Simulation summary

Zr3Hf3N8 [Imm2] by PBE => average volume per atom 14 Å³/atom
NaYGe2O6 [#123], at 4 GPa by PBEsol => a-axis length 3.690 angstrom, unit cell dimension c 7.475 angstrom, crystallographic density Dx 5.760 g/cm^3, mean nearest-neighbour distance 1.991 angstrom